DFT results

* 3C-SiC (space group F-43m), Ca on Si's site, charge -1, 1 unpaired electron, no free-carrier scattering, 1e20 defects/cm³: r2SCAN + T-matrix and Boltzmann transport (remark: this method missed its lab check on dopants that give free carriers; the defect's scattering is probably a little low; leaves out scattering by the defect's spin or reorientation) average inverse phonon lifetime due to defects at 2 THz 0.55 ns⁻¹, average inverse phonon lifetime due to defects at 3 THz 4.4 ns⁻¹, average inverse phonon lifetime due to defects at 4 THz 46 ns⁻¹, average inverse phonon lifetime due to defects at 6 THz 220 ns⁻¹, average inverse phonon lifetime due to defects at 8 THz 120 ns⁻¹, average inverse phonon lifetime due to defects at 12 THz 72 ns⁻¹